Computed values

NH3 adsorbed on Mo(110) precovered with 1.1 PhMe per nm², 1.75 nm² surface supercell by rev-vdW-DF2 → d_min(N–Mo), adsorbate N to surface Mo 2.31 angstrom, intramolecular N–H bond length of the adsorbed species 1.03 angstrom